DFT results

Q: What does PBEsol+D3(BJ) give for CaMgSe2 (space group R-3m)?
A: The theoretical bandgap is 2.16 eV.

Q: What does TPSS give for SnGe4Pb (space group P3m1)?
A: The theoretical bandgap is 0.00 eV.

Q: What does HSEsol give for LaCu (space group P63/mmc) (on the lattice of LaIr)?
A: The theoretical bandgap is 0.00 eV.

Task: estimate the HISS result for wurtzite ZnSe (space group P63mc) ((10-10) in-plane biaxial strain of -4.5%, no out-of-plane cell relaxation).
Answer: theoretical bandgap 3.30 eV
In experiments on unstrained ZnSe (wurtzite, P63mc), the band gap is 2.8 eV (0 K, direct).

Task: estimate the HSE12s result for NiCuSn4 (space group P4/mmm) (shear strain of +1.2% between the [110] and [001] directions).
Answer: theoretical bandgap 0.00 eV

Task: estimate the HSE06+D3(BJ) result for hexagonal Sb2Te (space group P-3m1) (+1% equibiaxial strain in (0001)).
Answer: theoretical bandgap 0.00 eV

Q: What does evGW0@r2SCAN give for K2NaLiSe2 (space group P-4m2)?
A: The theoretical bandgap is 4.19 eV.

Q: What does r2SCAN0 give for AgCuAl2O4 (space group P-6m2) (+0.5% equibiaxial strain in (0001))?
A: The theoretical bandgap is 3.35 eV.

Task: estimate the HISS result for ZrTiSi (space group I4/mmm).
Answer: theoretical bandgap 0.00 eV

Q: What does hybrid DFT (HSE06) give for CsBaCl3 (space group P4/mbm)?
A: The theoretical bandgap is 6.21 eV.

Task: estimate the hybrid DFT (HSE06) result for SrPb5Se6 (space group C2/m) (P = 1.5 GPa).
Answer: theoretical bandgap 1.31 eV

Q: What does hybrid DFT (HSE06) give for SrC2N2Se2 (space group C2/c)?
A: The theoretical bandgap is 4.42 eV.

Task: estimate the DFT (r2SCAN) result for TaNb3Ni2 (space group Fmm2) (cell parameters taken from TaW3Ni2).
Answer: theoretical bandgap 0.00 eV

Q: What does r2SCAN-L give for HfNiP (space group P-6m2) (+1.2% equibiaxial strain in (0001))?
A: The theoretical bandgap is 0.00 eV.

Task: estimate the DFT (r2SCAN) result for HgTl2PbBr4 (space group C2/m).
Answer: theoretical bandgap 2.21 eV

Task: estimate the evGW@r2SCAN result for K3AuSe2 (space group R-3c).
Answer: theoretical bandgap 4.48 eV

Q: What does M06-SX give for FrNa2AsSe4 (space group I-42m)?
A: The theoretical bandgap is 2.65 eV.

Q: What does DD-r2SCANH give for MgScAlO4 (space group Imma)?
A: The theoretical bandgap is 7.64 eV.

Q: What does DFT (r2SCAN) give for weberite-type Y3TaO7 (space group C2221)?
A: The theoretical bandgap is 4.09 eV.

Q: What does hybrid DFT (HSE06) give for InVO4 (space group Cmcm) (+2.25% shear strain between [010] and [001])?
A: The theoretical bandgap is 4.83 eV.

Task: estimate the hybrid DFT (HSE06) result for Cs4In4PoTe3 (space group I4mm) (remark: doubtful: the gap is so narrow that the bands may be crossed or inverted).
Answer: theoretical bandgap 0.14 eV

Task: estimate the hybrid DFT (HSE06) result for RbNaZn2P2 (space group P4mm).
Answer: theoretical bandgap 1.22 eV

Task: estimate the hybrid DFT (HSE06) result for IrPtCu6 (space group P4/mmm).
Answer: theoretical bandgap 0.00 eV

Task: estimate the DFT-PBEsol result for CaScP (space group P4/nmm).
Answer: theoretical bandgap 0.00 eV